{"compound": "Cu2MoCl6", "space_group": "R-3", "method": "HSE06+D3(BJ)", "remark": "doubtful", "computed bandgap energy [eV]": 0.6}
{"compound": "LiCa2Y3S6", "space_group": "C2/m", "method": "PBEsol", "compression modulus [GPa]": 72}
{"compound": "Ca2PbSnO6 (010)", "space_group": "P2_1/c", "system": "5.8-Å-thick slab", "method": "r2SCAN+rVV10", "surface formation energy [J/m^2]": 1.4}
{"compound": "PdCu (10-10)", "space_group": "R-3m", "system": "9.3-Å-thick slab", "method": "r2SCAN", "density of states N(E) averaged over approximately EF ± 0.2 eV [states/eV per atom]": 0.582}
{"compound": "vanadium monoboride", "space_group": "I4_1/amd", "lab value": "VB (Cmcm): band gap = 0 eV (metallic, no gap)", "method": "r2SCAN", "computed bandgap energy [eV]": 0.0}
{"compound": "TiNbWN3", "space_group": "P3m1", "method": "GAM", "density of states N(E) averaged over approximately EF ± 0.4 eV [states/eV per atom]": 0.286}
{"compound": "Zr2Pd2InSb", "space_group": "I-42d", "system": "point defect Cu_Pd, 1 out of 8", "method": "PBEsol", "computed maximum bandgap in the neighbourhood of the Fermi energy [eV]": 0.350, "computed occupied-unoccupied gap [eV]": 0.000}
{"compound": "rutile vanadium dioxide (100)", "space_group": "P4_2/mnm", "system": "11.3-Å-thick slab", "method": "r2SCAN", "surface formation energy [J/m^2]": 0.7}
{"compound": "TiPt3Se8", "space_group": "P-3m1", "system": "point defect Ti_Pt⁰ (site 2 of 2), 36 atoms per supercell, pure elements as reference", "method": "r2SCAN+D3(BJ)", "energy of formation [eV]": -1.9}
{"compound": "TlFeS2", "space_group": "C2/m", "system": "point defect Tl_i⁰, 32-atom host supercell", "method": "PBEsol", "remark": "doubtful", "net μ_spin per cell [μ_B]": 0.000, "largest on-site spin moment [μ_B]": 0.520}
{"compound": "AgAlSiO4", "space_group": "I-4", "system": "point defect Ge_Al, 1 out of 5", "method": "HSE06", "computed maximum bandgap in the neighbourhood of the Fermi energy [eV]": 3.635, "computed occupied-unoccupied gap [eV]": 0.000}
{"compound": "NiZn6", "space_group": "Cmcm", "system": "point defect Al_Zn (next to 2 Ni and 7 Zn), 1 out of 24", "method": "PBEsol", "density of states N(E) averaged over approximately EF ± 0.4 eV [states/eV per atom]": 0.265}
{"compound": "Ti5RuAlC3", "space_group": "R3m", "system": "point defect N_C (site 3 of 3), 1 out of 12", "method": "r2SCAN", "length of lattice vector a [Å]": 3.034, "length of lattice vector c [Å]": 47.25, "mean distance between the dopant and its 6 nearest neighbours [Å]": 2.102, "volume change per atom [%]": -0.490}
{"compound": "Cr2Pt6B", "space_group": "Fm-3m", "system": "(111) surface, 18.4 Å film", "method": "MS-PBEl", "computed bandgap energy [eV]": 0.0}
{"compound": "Ba2TiRuO6", "space_group": "P4/mmm", "method": "HSE06", "density of states N(E) averaged over approximately EF ± 0.4 eV [states/eV per atom]": 0.098, "spin polarization ratio near the Fermi energy [%]": -98.03, "largest on-site spin moment [μ_B]": 1.125}
{"compound": "silver chromium thiophosphate", "space_group": "P2/c", "system": "two-dimensional crystal, 1L", "method": "rVV10", "remark": "not the ground state", "electron affinity [eV]": 5.2}